crystal, space group, system, method, remark, result
orthorhombic Sn2SbSe4(100) slab, No. 43, thickness t = 10.4 Å, HSE06, "doubtful: the k-mesh, or the interpolation on it, may be too coarse", electron work function 5.30 eV
trigonal TaVN (tantalum vanadium nitride), No. 156, -, PBEsol, -, volume 11.8 Å3/atom
monoclinic ordered In0.6Al0.4P(010) slab, No. 8, thickness t = 8.1 Å, HSEsol, -, ionization potential (IP) 5.95 eV
In2Te (indium telluride), -, "(110) film, thickness ≈ 12 Å", r²SCAN, -, mean density of states in a window of roughly ±0.2 eV centred on EF 0.312 states/eV per atom
monoclinic Fe-Co compound FeCo2, No. 11, -, MACE-MPA-0 (machine-learned potential), -, volume 11.4 Å3/atom
monoclinic V-Mo compound V8Mo3(110) slab, No. 12, thickness t = 7.9 Å, r²SCAN, -, surface energy 3.00 J/m²
monoclinic Sc-Zr compound Sc3Zr, No. 12, "point defect Nb_{Sc} (site 1 of 3), on 1 of 24 sublattice sites", r2SCAN+SOC, -, mean density of states in a window of roughly ±0.4 eV centred on EF 1.437 states/eV per atom
tetragonal RbCl2F, No. 123, "neutral point defect Va_{Cl}, 32-atom supercell, elemental reference states", r²SCAN, -, ΔEf 1.15 eV
hexagonal Mg-Pt-Al compound Mg3Pt3Al2, No. 193, "point defect Pb_{Mg}, on 1 of 12 sublattice sites", r²SCAN, -, mean density of states in a window of roughly ±0.4 eV centred on EF 0.308 states/eV per atom
monoclinic Pt3SSe3Te2, No. 8, -, PBEsol, -, mean density of states in a window of roughly ±0.2 eV centred on EF 0.326 states/eV per atom
monoclinic Ni-Cu compound NiCu3, No. 12, "neutral point defect Va_{Cu} (site 1 of 3), 32-atom supercell, Ni-rich conditions", LDA, doubtful: it includes the strain energy of another functional's geometry, ΔEf 1.77 eV
orthorhombic ScAsSe(001) slab, No. 62, thickness t = 4.5 Å, PBEsol, -, ionization potential (IP) 5.30 eV
tetragonal SrPd4Si4 (strontium palladium silicide), No. 87, -, r2SCAN+rVV10, -, mean density of states in a window of roughly ±0.2 eV centred on EF 0.201 states/eV per atom
rhombohedral HfPt2S6 (hafnium platinum sulfide), No. 148, "sheet, layer count 3", r2SCAN+D3(BJ)-ATM, -, ionization potential (IP) 6.35 eV
hexagonal Cs2Mo3As3 (cesium molybdenum arsenide), No. 187, -, HSE06, -, mean density of states in a window of roughly ±0.4 eV centred on EF 0.333 states/eV per atom
orthorhombic Sc-Ag-Al compound Sc2Ag2Al(110) slab, No. 65, thickness t = 8.4 Å, r²SCAN, -, electron work function 3.26 eV
monoclinic La8As3PSe4, No. 5, -, HSE06, doubtful: it includes the strain energy of another functional's geometry, enthalpy of formation -2.07 eV per atom
AuAl, Pnma, "(010) surface, 3.5 Å film", r2SCAN+SOC, -, electron work function 4.41 eV
monoclinic La-Pd-Sn compound LaPd2Sn2, No. 12, -, r²SCAN, -, theoretical energy gap 0.00 eV
Pt2AuCu, P63/mmc, "Zn substituting for Cu, 25% Zn", r²SCAN, -, a-axis length 2.782 Å; length of lattice vector c 18.04 Å; average nearest-neighbor distance at the 12-coordinate dopant site 2.693 Å; lattice volume change on a per-atom basis 0.627 %
trigonal Zn2Hg2S3Te(11-20) slab, No. 156, thickness t = 10.1 Å, MACE-MPA-0 (machine-learned potential), -, surface energy 0.04 J/m²
orthorhombic Mg-Rh-In compound MgRhIn2(001) slab, No. 63, thickness t = 8.4 Å, r²SCAN, -, electron work function 3.84 eV
tetragonal Ba2SrAlO (barium strontium aluminum oxide), No. 123, -, AM05, doubtful: it includes the strain energy of another functional's geometry, mixing energy relative to Ba3AlO and Sr3AlO in the Pm-3m structure 3.779 meV per atom
Mg-Y-Sc compound MgY2Sc, -, "(110) film, roughly 7 Å in thickness, outermost Mg sites occupied by Cd", mBEEF, -, electron work function 2.98 eV